Computed values

| formula | case | method | remark | Rh-C distance in the transition state (breaking bond) [Å] | magnitude of the transition state's imaginary frequency (rigid slab) [cm-1] | net Bader charge on the adsorbate in the transition state [e] | zero-point correction to the forward barrier [eV] |
|---|---|---|---|---|---|---|---|
| the reaction Rh(CH2CHCH2)3* → Rh(CH2CHCH2)2* + CH2CHCH2* on Rh(111) precovered with 1.9 CH2CHCH2 per nm² | 1.57 nm² cell | rev-vdW-DF2 | the barrier may be far too high, as the path may not begin at the reactant's lowest pose; DFT didn't follow the whole path | 2.45 | 5 | 0.09 | 0.07 |